Calculations on a recoil event initiated on the nitrogen sublattice of aluminum nitride (P6_3mc) (WZ, PKA coordinated by 4 Al, 192 atoms, 0 K, recoil ≈3° off a bond axis and toward that neighbor, 3° to a PKA→bonded neighbor vector, 71° to c, impact parameter b = 0.1 Å for Al 1.9 Å downrange) with r2SCAN molecular dynamics (remark: not checked against measurements) yield a displacement threshold energy E_d for creating a stable defect of any kind of 37.4 eV and a minimum recoil energy to create a vacancy–interstitial pair of either the recoiling atom or another atom of 37.4 eV.

With r2SCAN molecular dynamics, we obtain for a recoil event initiated on the carbon sublattice of silicon carbide (F-43m) (primary knock-on atom with 4 bonds to Si, initial velocity along [1 0.08 0.09], 55° from head-on with a bonded neighbor, aimed 0.5 Å wide of the C atom 4.3 Å ahead, 184-atom system at 0 K) (remark: not checked against measurements) a displacement threshold energy E_d for creating a stable defect of any kind of 21.6 eV and a minimum recoil energy to create a vacancy–interstitial pair of either the recoiling atom or another atom of 21.6 eV.

Calculations on a recoil event initiated on the oxygen sublattice of magnesia (Fm-3m) (184-atom cell, T = 0 K, struck atom bound to 6 Mg atoms, initial momentum tilted about 3° from [100] and 3° from the direction of a bonding partner, Mg atom 2.1 Å forward along the recoil axis at a lateral offset of 0.1 Å) with r2SCAN molecular dynamics (remark: this method missed its lab check in oxides) yield a displacement threshold energy E_d for creating a stable defect of any kind of 102.0 eV and a minimum recoil energy to create a vacancy–interstitial pair of either the recoiling atom or another atom of 102.0 eV.

With r2SCAN molecular dynamics, we obtain for a recoiling N atom in Si3N4 (β-Si3N4 structure, off the threefold axes, bonded to 3 Si, 182-atom cell at 0 K, kicked about 3° off [11-20], 60° from pointing at a bonded neighbour, on a line that passes 1.4 Å from the N atom 2.5 Å ahead) (remark: not checked against measurements) a displacement threshold energy E_d for creating a stable defect of any kind of 23.7 eV and a minimum recoil energy to create a vacancy–interstitial pair of either the recoiling atom or another atom of 23.7 eV.

With r2SCAN molecular dynamics, we obtain for a recoil event initiated on the silicon sublattice of silicon dioxide (alpha-quartz lattice, 180-atom simulation box at 0 K, [0.5 0.5 -1 -0.51] recoil from a site 4-fold coordinated by O, 36° off head-on with a bonded neighbor, O atom 3.4 Å along and 0.7 Å off the launch line) (remark: this method missed its lab check in oxides) a displacement threshold energy E_d for creating a stable defect of any kind of 37.4 eV and a minimum recoil energy to create a vacancy–interstitial pair of either the recoiling atom or another atom of 41.0 eV.

Calculations on a recoil event initiated on the germanium sublattice of ordered Si0.5Ge0.5 (F-43m) ([1 0.08 0.09] recoil in a 144-atom cell at 0 K, 4-fold Si coordination, launched 55° from the vector to a bonded neighbour, initial line of flight passing 1.4 Å from the Si atom 4.4 Å ahead) with r2SCAN molecular dynamics (remark: not checked against measurements) yield a displacement threshold energy E_d for creating a stable defect of any kind of 19.7 eV and a minimum recoil energy to create a vacancy–interstitial pair of either the recoiling atom or another atom of 19.7 eV.

With r2SCAN molecular dynamics, we obtain for a recoil event initiated on the molybdenum sublattice of molybdenum disulphide (2H polytype, bonded to 6 S, 150-atom cell at 0 K, at r2SCAN+rVV10's lattice, kicked about 3° off the line of one of its bonds, towards that neighbour, 3° from pointing at a bonded neighbour, 130° from the c axis, on a line that passes 0.1 Å from the S atom 2.4 Å ahead) (remark: not checked against measurements) a displacement threshold energy E_d for creating a stable defect of any kind of 16.4 eV.

With r2SCAN molecular dynamics, we obtain for a recoil event initiated on the oxygen sublattice of hafnia (monoclinic baddeleyite structure, axes a < b < c, β = 99°, bonded to 4 Hf, 192-atom cell at 0 K, kicked along [1 0.07 0.37], 61° from pointing at a bonded neighbour, on a line that passes 0.9 Å from the O atom 2.8 Å ahead) (remark: this method missed its lab check in oxides) a displacement threshold energy E_d for creating a stable defect of any kind of 26.0 eV and a minimum recoil energy to create a vacancy–interstitial pair of either the recoiling atom or another atom of 26.0 eV.